- CoSi2 (I4/mcm), under an applied pressure of 1.5 GPa: r²SCAN (remark: without LO-TO splitting) highest-frequency Γ mode without LO–TO splitting 445 cm⁻¹
- AgMg4Rh (P4/mmm): LDA (remark: without LO-TO splitting) highest-frequency Γ mode without LO–TO splitting 347 cm⁻¹
- theta-NTa (P-6m2), -1.5% (10-10) biaxial strain: PET-MAD-S 1.6 (machine-learned potential) (remark: without LO-TO splitting) highest-frequency Γ mode without LO–TO splitting 537 cm⁻¹
- Ga4S2SeTe (Cm): HSE06+D3(BJ) (remark: without LO-TO splitting) highest-frequency Γ mode without LO–TO splitting 353 cm⁻¹
- GeS6Sc2Si (R3): r²SCAN+D3(BJ) (remark: without LO-TO splitting) highest-frequency Γ mode without LO–TO splitting 517 cm⁻¹
- Hf3SSe2Te3 (P1): rVV10 (remark: without LO-TO splitting) highest-frequency Γ mode without LO–TO splitting 267 cm⁻¹
- Ba3O9Sc4 (R-3): MACE-MPA-0+D3(BJ) (machine-learned potential) (remark: without LO-TO splitting) highest-frequency Γ mode without LO–TO splitting 709 cm⁻¹
- AgSc2Zr2 (I4/mmm): r²SCAN (remark: without LO-TO splitting) highest-frequency Γ mode without LO–TO splitting 182 cm⁻¹